Simulation summary

formula, system, functional, remark, net unpaired spin on all gallium atoms combined [electrons], net unpaired spin on all nitrogen atoms combined [electrons], net unpaired spin on all oxygen atoms combined [electrons]
hexagonal gallium(III) nitride, "oxygen–vacancy complex (O_N–V_Ga), charge +1, spin 3/2, about Cs symmetry", PBEsol on HSE06 geometries, a state with opposed spins is lower; the ground state is unsure, 0.01, 2.96, 0.02